First-principles data

a-InGaZnO$_{4}$ (cooling rate 3 K/ps), Zn atom (bonded to 5 O; 3.09 Å from the defect) at interstitial H (charge -1; as a hydroxyl; nearest metals Ga at 2.6 Å, Ga at 2.6 Å, Zn at 3.1 Å, Zn at 3.1 Å and Zn at 3.2 Å)
functional: r²SCAN
remark: such values missed their lab check; a learned potential made the glass; metals trap two of the electrons, and in HSE06 such forms are almost never as stable as charge +1; includes a lasting rearrangement of the glass
C_Q (e²qQ/h) of ⁶⁷Zn: 28.3 MHz
EFG asymmetry parameter η: 0.33

wurtzite Al$_{0.83}$Sc$_{0.17}$N doped with 16.7% Y on the cation sites, σ = 0, Al$_{32}$Sc$_{8}$Y$_{8}$N$_{48}$ SQS (one configuration), homogeneous P reversal, wurtzite → h-BN-like → inverted wurtzite
functional: HSE06 on r2SCAN+rVV10 geometries
computed energy band gap (at the transition state): 2.66 eV

gas-phase reaction HfCpCl3 + Si(OH)2(OSiH3)2 → Hf(OSi(OH)(OSiH3)2)CpCl2 + HCl, second reactant: a molecular model of a geminal silanol; surface modeled: silica
functional: PW6B95-D3(BJ)//ωB97X-D3(BJ)
remark: not checked against measurements
activation enthalpy at 298 K relative to the separated reactants on the singlet surface: -11.7 kJ/mol

C$_{3}$H$_{4}$N$_{2}$ binding to [Co(H$_{2}$O)$_{6}$]³⁺ in water (giving [Co(C$_{3}$H$_{4}$N$_{2}$)(H$_{2}$O)$_{5}$]³⁺ + H$_{2}$O), ligand, in any protonation state: pyrazole
functional: ωB97M-V/SMD//B3LYP-D4 with 12 explicit outer waters plus a DLPNO-CCSD(T) correction found without them
remark: the same calculation in ωB97M-V/SMD missed its lab check; the method's mean absolute error on like measurements is 2.3 log units
base-10 logarithm of the binding constant K at 25 °C: 7.8